Calculated properties

Q: What does r2SCAN+rVV10 give for a rearranged form of bare β-Ga2O3(010), after replacing 0.7 O per nm² by S (simulation cell with a 1.37 nm² cross-section parallel to the surface) (remark: from a provisional projection)?
A: The mean S-Ga ICOHP for added S bonded to 2 Ga is -6.42 eV and the ICOBI_avg (S–Ga) for added S with 2 S–Ga bonds is 0.96.